Computed values

[PBE] ordered Ba0.5Ca0.5Al4 (C2/m): density = 2.892 g/cm³, mean distance to the nearest neighbour = 2.809 Å, lattice constant a = 6.343 Å, lattice constant b = 11.29 Å, lattice constant c = 6.309 Å, β of the conventional cell = 90.84 °
[PBEsol] AuPO2 (R-3m) (remark: doubtful): density = 8.395 g/cm³